Calculated properties

When the etch step COF2(g) → COF (on 1 As) + F (on 1 Ga) (COF2 breaking its C-F bond) on bare (110) surface of GaAs (1.35 nm² cell) is calculated with r²SCAN+rVV10, the vibrational zero-point correction to ΔE_ads of the unreacted molecule is 0.02 eV and the ZPE correction to the reaction energy (separated reactants → product) is -0.02 eV.